formula; case; theory; remark; +5/+4 thermodynamic transition level with respect to the VBM of bixbyite In2O3 [eV]; 0/-1 thermodynamic transition level with respect to the VBM of bixbyite In2O3 [eV]
C substituting for O close to the interface between amorphous Al2O3 and bixbyite In2O3(001); 0.4 Å from interface 1 on the amorphous Al2O3 side; DFT-r2SCAN; "one site in one model; a metastable level in HSE06; includes a wider rearrangement of the stack; the same calculation in HSE06 missed its lab check"; 0.34; 1.57